DFT results

When rhombohedral Ba2SrSc4O9 (R-3m, No. 166) is calculated with TM (remark: doubtful: the cell and its end members may not have kept one structure), the energy of mixing ΔE_mix (reference states: Ba3Sc4O9 and Sr3Sc4O9, both in space group R-3m) is 12.29 meV atom⁻¹.

When ZrSn3SSe7 (P3m1) is calculated with rVV10, the softest optical mode frequency at q = 0 (negative if unstable) is 16.22 cm-1.

We ran DFT-PBEsol on Cd2Zn2SSe3 (R3m) (remark: without LO-TO splitting) and found that its highest optical phonon frequency at Γ is 285 cm-1.

We ran DFT-PBEsol on rhombohedral LiScAlBiO6 (R3, No. 146) (+3% [1-100] uniaxial strain, lateral dimensions fixed) and found that its energy relative to the unstrained structure is 6.929 meV atom⁻¹ and its σ_uniaxial (tensile > 0) is 6.577 GPa.

When tetragonal RuRhPt4Al6 (I4/mmm, No. 139) is calculated with DFT-PBEsol, the density of states within about 0.4 eV of the Fermi energy is 0.286 states/eV per atom.

When trigonal In3Ga3P4As2 (P3m1, No. 156) is calculated with DFT-r2SCAN, the harmonic average of the effective mass of holes over crystal directions is 0.200 m0.

We ran DFT-PBEsol on orthorhombic CaCuC2 (Amm2, No. 38) and found that its bulk elastic modulus is 102 GPa.

When triclinic CsSiS3 (P-1, No. 2) (uniaxially strained by -0.75% along [100]) is calculated with DFT-r2SCAN, the atomic volume is 28 A^3/atom.

We ran DFT-PBEsol on orthorhombic Mn2SnO4 (Cmmm, No. 65) and found that its bulk elastic modulus is 110 GPa.

When tetragonal HfZrIn (P4/nmm, No. 129) (-3.6% isotropic strain within the (110) plane) is calculated with DFT-PBEsol, the atomic volume is 21 A^3/atom.

When tetragonal BaAl2GaSi (I4mm, No. 107) is calculated with rev-vdW-DF2, the density of states within about 0.2 eV of the Fermi energy is 0.449 states/eV per atom.

When cubic MgTiRhTl (F-43m, No. 216) is calculated with DFT-r2SCAN, the atomic volume is 17 A^3/atom.